N on O's site next to S on O's site in wurtzite ZnO [P63mc] (charge 0, spin 1/2, about Cs symmetry, nucleus: Zn with 1 N at 1.97 Å and 3 O at 2.00 Å, 1.97 Å from the atom with the most spin) was studied in PBEsol on HSE06 geometries, where its ⁶⁷Zn electric quadrupole coupling e²qQ/h equals -9.94 MHz and its site spin magnetisation (Voronoi-cell integration) equals 0.019 electrons.
Within LDA, monoclinic P21/c ZrO$_{2}$ with uncompensated V_O on 1.56% of the O sites (clamped to the polar phase's (001) plane at -2% biaxial strain, in its own lowest orientation, Zr32O63 cell) (remark: not checked against measurements) is found to have a relative energy with respect to the ferroelectric Pca2_1 film of -23.0 meV per formula unit.
$\mathrm{Pb_{Ga}}$ in gallium(III) nitride (charge -1, atom: N with 3 Ga at 1.89 Å and 1 Pb at 2.41 Å, 2.4 Å from the defect) was studied in HSE06 ΔSCF on r2SCAN geometries (remark: such values missed their lab check), where its N 1s core-level shift relative to the perfect crystal equals -1.63 eV.
the bond scission step AlI$_{3}$* → AlI$_{2}$* + I* on the Al/Sc-terminated (111) facet of Al$_{3}$Sc decorated with Al adatoms at 16.4 nm⁻² (1.16 nm² cell) was studied in harmonic transition-state theory on rev-vdW-DF2 (remark: this method missed its lab check on clean surfaces' barriers; the surface itself rearranges; counts from the reactant's rearranged layer; may be too fast, as any rise to the separated fragments isn't counted), where its log10 of the reactive sticking coefficient at 300 °C equals 0.0.
the decomposition of Ni(PF$_{3}$)$_{4}$* to Ni(PF$_{3}$)$_{3}$* + PF$_{3}$* on CH$_{3}$-covered Ni/Si-terminated NiSi(111) at 3.9 CH$_{3}$/nm² (1.54 nm² cell) was studied in rev-vdW-DF2 (remark: this method missed its lab check on clean surfaces' barriers; the barrier may be too high, as the path starts above the reactants' lowest state; the clean surface was searched harder than the layer), where its TS energy shift, covered minus clean surface, gas-referenced equals 0.49 eV.
An O atom (bonded to 2 In and 1 Zn; 3.29 Å from the defect) at an O vacancy holding two H (charge +2; as one H on metal and a hydroxyl; the missing O was bonded to 4 In; nearest metals In at 2.2 Å, In at 2.2 Å, In at 2.5 Å, Zn at 3.0 Å and In at 3.1 Å) in amorphous oxide with a metal composition of In:Ga:Zn = 2:1:3 was studied in LAK on r2SCAN geometries (remark: such values missed their lab check; a learned potential made the glass; includes a lasting rearrangement of the glass), where its ¹⁷O quadrupole coupling constant (C_Q) equals 4.31 MHz.
Within r2SCAN on HSE06 geometries, $\mathrm{W_{Al}}$ in aluminium nitride (charge +1, spin 1, about C3v symmetry, nucleus: N with 3 Al at 1.91 Å and 1 W at 2.09 Å, 2.09 Å from the atom with the most spin) is found to have a ¹⁴N quadrupole coupling constant e²qQ/h of 0.90 MHz and a site spin magnetisation (Voronoi-cell integration) of 0.096 electrons.
beryllia [P6$_{3}$mc, no. 186] (wurtzite structure, in shear on (0001) along [1-100], other stresses relaxed) was studied in RPBE, where its Cauchy shear stress at 1.4% shear strain equals 1.86 GPa, its Cauchy shear stress at 3.5% shear strain equals 4.63 GPa, its Cauchy shear stress at 7% shear strain equals 9.08 GPa, its Cauchy shear stress at 10.5% shear strain equals 13.2 GPa, its Cauchy shear stress at 14% shear strain equals 16.8 GPa and its Cauchy shear stress at 17.5% shear strain equals 19.8 GPa.
an isolated Cr adatom on F-passivated Si(111) with one F per top-layer Si atom was studied in r2SCAN+rVV10 (remark: this method missed its lab check on metal adatoms; an idealized termination), where its adatom binding energy relative to the free atom (negative = bound) equals -1.285 eV.
Within ωB97X-D3(BJ), gaseous Cr(CO)4(PH3)⁻ (doublet, anion of: tetracarbonyl(phosphine)chromium) is found to have a ZPE correction of 1.665 eV.
Within DLPNO-CCSD(T)/CBS//B3LYP-D4 plus ωB97M-V/SMD solvation, the aqueous oxidation of the Si-Si bond of SiH(SiH3)2-SiH3 (a cluster model of silicon) by H2O2 (no further explicit waters, etchant at 1 mol/L, one-step oxidation) (remark: this method missed its lab check; another saddle is lower in this method) is found to have an activation free energy at 25 °C (largest rise from the reactants or any earlier minimum) of 170.7 kJ/mol and a log₁₀(k$_{TST}$/s⁻¹) per bond (25 °C, [etchant] = 1 M) of -17.1.
The $\mathrm{Al_{Si}}$–$\mathrm{Mg_{Si}}$ complex in β-trisilicon tetranitride (in its lowest form at each charge) was studied in HSEsol (remark: not checked against measurements), where its relaxation volume ΔV$_{rel}$ of the -1 charge state, Fermi energy at the valence band edge equals 10.5 Å^3, its defect relaxation volume in charge state -1 at E$_{F}$ = E$_{CBM}$ equals 8.4 Å^3, its strain derivative of the defect formation energy, dE_f/dε, for biaxial tension in the (001) plane, q = -1, E$_{F}$ at the VBM equals -360 meV/%, its minimum ∂E$_{form}$/∂ε over orientations, uniaxial tension along [100] with lateral relaxation, charge state -1, Fermi level at E$_{v}$ equals -158 meV/% and its max ∂E$_{form}$/∂ε for [100] uniaxial stress, tension positive, maximum taken over orientations, charge state q = -1, ε$_{F}$ = VBM equals -63 meV/%.
Within optB88-vdW//rev-vdW-DF2, SiHCl$_{2}$ on Si-terminated IrSi(011) (cell axes b < a < c) pre-covered with 5.1 F/nm² (1.57 nm² cell) (remark: the same calculation in rev-vdW-DF2 missed its lab check on clean surfaces; an adsorbed state may be short-lived) is found to have an adsorption energy difference from the bare surface (positive if weaker) of 0.23 eV.
Within r2SCAN+rVV10//rev-vdW-DF2, dissociation of adsorbed cyclo[C(CH$_{3}$)(SiH$_{2}$)CHCHCHCH] into adsorbed MeCp and adsorbed SiH$_{2}$ on Si-terminated HfSi(210), with axes b < c < a (remark: the same calculation in rev-vdW-DF2 missed its lab check) is found to have an activation barrier relative to the adsorbed reactant of 0.39 eV.
the reaction WO2Cl2(g) + CH3OH(g) → W(s) + CO2(g) + 2 HCl(g) + H2O(g) was studied in optB88-vdW//rev-vdW-DF2 (remark: this method missed its lab check, putting depositions too far uphill), where its reaction energy (electronic) equals 1.87 eV, its ΔG$_{rxn}$ (200 °C, each gas at 1 bar) equals 0.55 eV, its ΔG$_{rxn}$ (300 °C, each gas at 1 bar) equals 0.31 eV and its ΔG$_{rxn}$ (400 °C, each gas at 1 bar) equals 0.07 eV.
Within r2SCAN ΔSCF on r2SCAN+rVV10 geometries, a surface Hf atom (bonded to 6 O, and to F of the adsorbate; 1.1 Å below the adsorbate-free surface's top heavy atom) beside reacted BF3 (split into BF2 (on Hf and O) and F (on Hf)) on bare monoclinic HfO2(001) (coverage 0.95 per nm²) (remark: its lab check passed, but had no case like this; the surface is metastable, as it has a lower form; its calibration, in a metal, may not carry over; other products may be lower; less sure for a transition metal in a compound) is found to have a Hf 4f7/2 core ionization energy (relative to the vacuum level of the surface with no adsorbate, calibrated using one experimental peak) of 22.14 eV.